Simulation summary

| Formula | Symmetry | Case | Theory | Remark | Effective mass of electrons [m_e] | expt. |
|---|---|---|---|---|---|---|
| B4P2AsSb | Cm, monoclinic | - | PBEsol | doubtful | 0.30 | - |
| Ga2Al2PAs3 | P-4m2 | +1% biaxial strain in the (001) plane, other dimensions held | r2SCAN | - | 0.16 | - |
| MgCd2Se3 | Imm2, orthorhombic | - | PBE | - | 0.12 | - |
| GeSi7 | R3m, rhombohedral | (0001) in-plane biaxial strain of -2.25% | GFN1-xTB (tight binding) | doubtful: the gap is so narrow that the bands may be inverted | 0.32 | - |
| GaAl2N3 | P3m1, trigonal | - | PBEsol | - | 0.28 | - |
| Ge4P2BrCl | - | sheet, +6% uniaxial strain in its plane, at right angles to a shortest lattice vector | LDA | - | 0.47 | - |
| InGa2P3 | I-4m2 | +4.5% shear strain between [100] and [001] | PBEsol | doubtful | 0.19 | - |
| BaInBO3F2 | P-62c | - | r2SCAN | - | 0.51 | - |
| Na3TaNb2O9 | Amm2, orthorhombic | - | LDA | - | 0.42 | - |
| Cd2SnGeO6 | R3 | -0.5% biaxial strain in the (0001) plane | PBE+D3+SOC | - | 0.14 | - |
| matlockite (PbFCl) | P4/nmm | at 4 GPa | SCAN | - | 0.41 | - |
| In8Se7S | Cm | - | PBE+D3(BJ) | - | 0.07 | - |
| HfO2 | Pca21 | +1% uniaxial strain along [100] | PBE | - | 1.80 | - |
| BaPbSn2O6 | P4/mmm, tetragonal | - | LAK | - | 0.27 | - |
| KLiNb2O6 | R32, rhombohedral | external pressure of 16 GPa | PBEsol | - | 0.51 | - |
| WMoSe3Te | P3m1 | -1% biaxial strain in the (0001) plane | PBE+D3(BJ) | - | 0.51 | - |
| KScSn2O6 | Amm2, orthorhombic | using the KScTi2O6 cell parameters | mBJ | - | 0.36 | - |
| cubic perovskite CsTlCl3 | Fm-3m, cubic | +3% uniaxial strain parallel to [111] | PBEsol+D3 | - | 0.18 | - |
| WCrO6 | Cmm2 | +1.8% shear strain between [010] and [001] | PBE | doubtful | 1.02 | - |
| SiGe5N8 | Pm | +1.6% biaxial strain in the (001) plane | PBE | - | 0.26 | - |
| B2 KI | - | - | PBE | - | 0.30 | KI (NaCl structure, Fm-3m): electron mass = 0.398 m_e (band mass, not polaron mass) |
| KLiTaNbO6 | R3, rhombohedral | - | r2SCAN | - | 1.50 | - |
| HfSiC2 | P3m1, trigonal | +2% [0001] uniaxial strain, lateral dimensions fixed | PBE | - | 0.36 | - |
| orthorhombic tridymite (SiO2) | C2221, orthorhombic | +1.5% uniaxial strain parallel to [010] | GLLB-SC | - | 0.59 | SiO2 (amorphous): electron mass = 0.5 m_e (film, tunnelling effective mass, thermally grown thin oxide, Fowler-Nordheim tunnelling) |
| Hf3ZrSe8 | - | 2D sheet, εxx = +6%, other strain components zero, x ∥ shortest lattice vector | r2SCAN | doubtful: differences from other cells or methods may come from unequal k-meshes, smearings or other settings | 0.38 | - |
| Nb2O5 | Pmm2, orthorhombic | (010)-plane biaxial strain: +1%, cell clamped out of plane | LDA | - | 0.55 | Nb2O5 (α): electron mass = 4 m_e (oxygen-deficient, n-type, Seebeck effect) |
| Ga2AlP2Sb | I-4m2, tetragonal | - | SCAN | - | 0.10 | - |
| CdZnS2 | P3m1 | +2% uniaxial strain along [11-20] | PBEsol | - | 0.13 | - |
| MnBr2 | C2/m, monoclinic | (001) in-plane biaxial strain of +1.6% | MS2 | doubtful | 1.89 | - |
| Mg4S2SeTe | Cmmm, orthorhombic | - | PBEsol | - | 0.28 | - |
| WMo3O12 | Pm | +4.5% biaxial strain in the (001) plane, other dimensions held | rev-vdW-DF2 | - | 1.63 | - |
| CdZnPbGeO6 | R3 | on the lattice of CdZnSnGeO6 | PBE | - | 0.16 | - |